First-principles data

At the PBEsol on HSE06 geometries level, V_{Al}–Mg_{Al} in α-aluminum oxide (R-3c, no. 167) (charge -1, spin 1/2, about C1 symmetry, nucleus: Al with 6 O at 1.82 to 1.99 Å, 1.92 Å from the atom with the most spin) (remark: the ground state is unsure; the isotropic part lacks core polarization) shows an isotropic component of the aluminum-27 hyperfine interaction of -17.6 MHz and a ²⁷Al dipolar hyperfine coupling b (A∥ = a_iso + 2b) of 0.71 MHz. At the HSE level, a vacancy of N next to interstitial H in wurtzite AlN (P63mc) (charge -1, spin 1/2, about C1 symmetry, nucleus: Al with 4 N at 1.87 to 1.89 Å, 3.08 Å from the atom with the most spin) (remark: the isotropic part lacks core polarization) shows an isotropic component of the aluminum-27 hyperfine interaction of 20.0 MHz and a ²⁷Al dipolar hyperfine coupling b (A∥ = a_iso + 2b) of 1.73 MHz.